Calculations on a neutral boron interstitial defect (B$_{i}$) in NiPt$_6$Mg$_5$ [Immm, no. 71] (36-atom cell, from the pure elements) with HSE06 (remark: doubtful: it includes the strain energy of another functional's geometry) yield a formation energy E$_f$ of -0.64 eV.

With PBEsol, we obtain for a neutral rhodium-on-iridium antisite (Rh$_{Ir}$) in Ni$_5$Rh$_2$Ir [I4/mmm, no. 139] (32-atom cell, from the pure elements) a formation energy E$_f$ of 0.09 eV.

Calculations on the neutral hafnium vacancy (V$_{Hf}$) (site 2 of 2) in Nb$_2$Hf$_4$C$_3$N$_3$ [P2/m, no. 10] (24-atom cell, from the pure elements) with MACE-MPA-0 (machine-learned potential) yield a formation energy E$_f$ of 4.77 eV.

With r²SCAN, we obtain for the neutral aluminum vacancy (V$_{Al}$) in AlCr$_3$Hf$_2$ [R$\bar{3}$m, no. 166] (24-atom cell, from the pure elements) a formation energy E$_f$ of 3.90 eV.

With r2SCAN+SOC, we obtain for the neutral copper vacancy (V$_{Cu}$) (12-fold site) in Cu$_2$Au [P6$_3$/mmc, no. 194] (36-atom cell, Cu-rich) (remark: doubtful: it includes the strain energy of another functional's geometry) a formation energy E$_f$ of 0.45 eV.

With HSE06, we obtain for the neutral iridium vacancy (V$_{Ir}$) (site 1 of 3) in AlIr$_4$Sr$_2$Ge$_3$ [P$\bar{4}$m2, no. 115] (30-atom cell, from the pure elements) (remark: doubtful: it includes the strain energy of another functional's geometry) a formation energy E$_f$ of 2.04 eV.

With SevenNet-0 (machine-learned potential), we obtain for a neutral molybdenum-on-vanadium antisite (Mo$_{V}$) in MoWV$_2$S$_8$ [P$\bar{6}$m2, no. 187] (36-atom cell, from the pure elements) (remark: doubtful: it includes the strain energy of another functional's geometry) a formation energy E$_f$ of -0.09 eV.

Calculations on the neutral chlorine vacancy (V$_{Cl}$) (next to 1 Fr and 5 Tl) in Tl$_2$FrCl$_3$ [I4/mmm, no. 139] (30-atom cell, from the pure elements) with r2SCAN+rVV10 yield a formation energy E$_f$ of 3.58 eV.

With GAM, we obtain for the neutral bismuth vacancy (V$_{Bi}$) in BiCu$_3$O$_4$ [Pm$\bar{3}$n, no. 223] (32-atom cell, from the pure elements) (remark: doubtful: it includes the strain energy of another functional's geometry) a formation energy E$_f$ of 1.70 eV.

With LDA, we obtain for a neutral oxygen interstitial (O$_{i}$) in SnCu$_6$O$_8$ [Fm$\bar{3}$m, no. 225] (30-atom cell, from the pure elements) (remark: doubtful: it includes the strain energy of another functional's geometry) a formation energy E$_f$ of 0.52 eV.

With HSE06, we obtain for a neutral Ge vacancy (site 2 of 6) in Ge11Si [P1] (36-atom cell, Ge-rich) (remark: doubtful: it includes the strain energy of another functional's geometry) a formation energy E$_f$ of 3.62 eV.

With optB86b-vdW, we obtain for a neutral lead-on-tellurium antisite (Pb$_{Te}$) (next to 3 Cd, 2 Pb and 1 Sn) in SnCdPbTe$_3$ [P1, no. 1] (36-atom cell, from the pure elements) (remark: doubtful: it includes the strain energy of another functional's geometry) a formation energy E$_f$ of 1.52 eV.

With WC, we obtain for a neutral antimony-on-aluminum antisite (Sb$_{Al}$) in Al$_2$Ga$_2$P$_3$Sb [C2, no. 5] (32-atom cell, from the pure elements) (remark: doubtful: it includes the strain energy of another functional's geometry) a formation energy E$_f$ of 2.46 eV.

Calculations on a neutral B vacancy in NpB2 [P6/mmm] (24-atom cell, B-rich) with MACE-MPA-0 (machine-learned potential) yield a formation energy E$_f$ of 2.62 eV.

Calculations on the neutral nickel vacancy (V$_{Ni}$) (site 2 of 2) in Al$_4$AgNi$_3$ [P4/mmm, no. 123] (32-atom cell, from the pure elements) with r2SCAN+rVV10 yield a formation energy E$_f$ of 1.22 eV.

With vdW-DF, we obtain for a neutral Ge vacancy (site 4 of 5) in Ge5Si5C2 [P1] (24-atom cell, from the pure elements) (remark: doubtful: it includes the strain energy of another functional's geometry) a formation energy E$_f$ of -0.01 eV.